{"formula": "LiCo3Fe3Si3Ge", "sg": "R3m", "xc": "WC", "remark": "doubtful: it includes the strain energy of another functional's geometry", "formation energy per atom [eV/atom]": -0.37}
{"formula": "FePd", "sg": "R-3m", "xc": "GGA-PBE", "a-axis lattice constant [Å]": 2.718, "unit cell dimension c [Å]": 13.06}
{"formula": "AlBN2", "sg": "Pmc21", "case": "(010) surface, 15.0 Å thick film", "xc": "GGA-PBE", "ionization potential [eV]": 5.23}
{"formula": "HfNbCN", "sg": "P4/mmm", "case": "v_Nb (q = 0) center, supercell size: 32 atoms, reference: pure elements", "xc": "PET-MAD-S 1.6 (machine-learned potential)", "formation energy [eV]": 3.40}
{"formula": "CaSrO4", "sg": "I422", "xc": "GGA-PBE", "theoretical E_gap [eV]": 2.71}
{"formula": "BaNiS2", "sg": "P4/nmm", "case": "(100) surface, 6.5 Å thick film", "xc": "GGA-PBE", "work function φ [eV]": 3.84}
{"formula": "NaAgSc2Te4", "sg": "P4/mmm", "xc": "AM05", "DOS within ~0.4 eV of EF [states/eV per atom]": 0.316}
{"formula": "V6SiAs", "sg": "Pm-3", "xc": "r²SCAN", "remark": "doubtful", "DOS within ~0.4 eV of EF [states/eV per atom]": 0.840}
{"formula": "ZnInAlO4", "sg": "R3m", "case": "(11-20) surface, 6.6 Å thick film", "xc": "r²SCAN+D3(BJ)", "CBM depth below vacuum [eV]": 4.07}
{"formula": "Hf2SiAs3", "sg": "P-4m2", "xc": "r²SCAN", "a-axis lattice constant [Å]": 3.643, "unit cell dimension c [Å]": 8.160}
{"formula": "HfNiSi", "sg": "I-4m2", "case": "neutral Ni interstitial, under -0.75% of biaxial strain in the (001) plane (on the ordered crystal's own axes), 24-atom cell", "xc": "PBE+rVV10L", "theoretical HOMO-LUMO energy gap ΔEHL [eV]": 0.000}
{"formula": "SrCu2Ge2", "sg": "I4/mmm", "case": "(100) surface, 8.4 Å thick film", "xc": "optB88-vdW", "remark": "doubtful: it includes the strain energy of another functional's geometry", "surface formation energy [J m⁻²]": 1.06}
{"formula": "SnSiGe2", "sg": "R3m", "xc": "GGA-PBEsol", "remark": "doubtful", "DOS within ~0.2 eV of EF [states/eV per atom]": 0.056}
{"formula": "A15 Nb3Pt", "xc": "LDA", "remark": "doubtful", "DOS within ~0.4 eV of EF [states/eV per atom]": 1.020}
{"formula": "wurtzite GaP", "sg": "P63mc", "case": "(10-10) surface, 10.1 Å film", "experimental value": "GaP (zincblende, F-43m): electron affinity = 3.8 eV (298 K)", "xc": "PBE+D3(BJ)", "CBM depth below vacuum [eV]": 3.70}
{"formula": "Ir4Cd", "sg": "R-3m", "xc": "GGA-PBEsol", "DOS within ~0.2 eV of EF [states/eV per atom]": 0.894}